Calculated properties

HSE06 run on interstitial H in a stack of amorphous HfO2 between Ru(0001) electrodes, 4.2 Å from the electrode's outer plane at interface 1, in the amorphous HfO2, 10.5×10¹³ per cm² (remark: one site in one model; run without spin; only its sign was checked against measurements) finished: shift of the electron barrier (positive if the effective work function rises) = -0.35 eV
PBEsol run on Y on Hf's site in a stack of amorphous HfO2 between TiN(001) electrodes with 5.2 more O per nm², 2.8 Å from the electrode's outer plane at interface 1, at a site bonded to 1 N + 7 O, 8.6×10¹³ per cm² (remark: one site in one model; only its sign was checked against measurements) finished: shift of the electron barrier (positive if the effective work function rises) = 0.10 eV